When hexagonal BeAl4B7 [P-6m2, no. 187] is calculated with DFT-r2SCAN, the D_calc is 3.08 g cm⁻³, the decomposition energy (negative if stable) is 90 meV atom⁻¹, the crystal binding energy relative to isolated atoms is 5.10 eV/atom and the density of states at the Fermi energy is 0.11 per eV per atom. We ran DFT-HSE06 on Ag2Nb3S5F [P63cm] (carriers: both) and found that its smallest vertical energy difference, up to 5 eV, between the electron band and the next band near the conduction band edge in HSE06 is 0.25 eV, its smallest eigenvalue of the HSE06 hole effective mass tensor is 0.44 m_0, its maximum effective mass of holes over all directions with the HSE06 hybrid functional is 7.13 m_0, its assured valence-band density of states effective mass at the HSE06 level is 0.98 m_0, its hole Fermi surface complexity factor (HSE06) is 1.9 and its assured p-type complexity factor at the HSE06 level is 1.9. We ran DFT-r2SCAN on Ba3InP3 [Pnma] and found that its magnetization M is 0.00 Bohr magnetons per atom. We ran DFT-HSE06 on MgZnSe2 [R3m] and found that its calculated energy band gap is 2.67 eV. We ran r2SCAN+rVV10 on Mg2GeSe4 [I-42m] and found that its volume is 27.1 Å³ per atom. When PbSn2Te3 [Cmc21] (temperature: 600, bands: hse06, carriers: holes, doping: 19) is calculated with strained cells' levels (r2SCAN, without spin-orbit coupling), the hole deformation potential Ξh is 4.0 eV. We ran r2SCAN+rVV10 on a trigonal RbPbAu3Si2Te6(21-30) slab [P312, no. 149] (remark: perhaps lowered by a distortion) and found that its surface formation energy is 0.31 J m-2. When Ti2NbC2N [P63/mmc] is calculated with DFT-PBEsol, the magnetization M is 0.00 Bohr magnetons per atom. When triclinic KTlRe2O8 [P1, no. 1] is calculated with DFT-r2SCAN, the ΔEf is -1.84 eV/atom. When WAlB MAB phase is calculated with DFT-r2SCAN, the volume is 11.5 Å³ per atom. We ran r2SCAN+U on rhombohedral MgVO2 [R-3m, no. 166] and found that its modulus of elasticity in shear is 121 GPa and its elastic modulus is 295 GPa. We ran Boltzmann equation in r2SCAN on rhombohedral Cu6HfTaTe7I [R3m, no. 160] (temperature: 300) and found that its direction-averaged lattice contribution to the thermal conductivity at 300 K from Boltzmann transport theory at the r2SCAN level is 0.75 W/(m K), its 300 K lattice thermal conductivity (LTC) in the lowest-κ direction from r2SCAN Boltzmann transport calculations is 0.64 W/(m K), its anisotropy factor κ_lat(max)/κ_lat(min) at T = 300 K from the BTE with the r2SCAN meta-GGA is 1.53, its mean relative spectral width of the phonon modes at 300 K from Boltzmann transport theory at the r²SCAN level is 5.99 % and its r2SCAN BTE coherent share of κ_lat at 300 K is 13.22 %. When rhombohedral Mg2Sc3AlS8 [R-3m, no. 166] is calculated with DFT-r2SCAN, the B0 is 77 GPa. When TlPbMn2SeBr5 [P21/m] is calculated with r2SCAN+U+rVV10, the volume is 27.7 Å³ per atom. We ran DFT-r2SCAN on a monoclinic Cs4PrDy2BiS8(11-1) slab [C2/m, no. 12] and found that its surface formation energy is 0.32 J m-2. When monoclinic Mn2AlHfSiN5 [P21, no. 4] (temperature: 300, grain: 20) is calculated with Boltzmann equation in PET-OMat, on a structure that the potential relaxed and DFT didn't (remark: without scattering by spins), the average κL at 300 K (MLIP, BTE) is 11.69 W/(m K), the lattice thermal conductivity (LTC) along the highest-LTC direction, MLFF-based BTE, 300 K is 12.13 W/(m K), the smallest principal value of the MLIP-based BTE lattice thermal conductivity tensor at 300 K is 10.87 W/(m K), the anisotropy factor κ_lat(max)/κ_lat(min) at T = 300 K from the BTE with MLIP force constants is 1.12, the directionally averaged lattice thermal conductivity κL of the isotopically pure crystal at 300 K from the phonon BTE with an ML potential is 11.78 W/(m K) and the BTE-calculated a-axis lattice thermal conductivity κL at T = 300 K using a machine learning potential (MLP) is 12.05 W/(m K).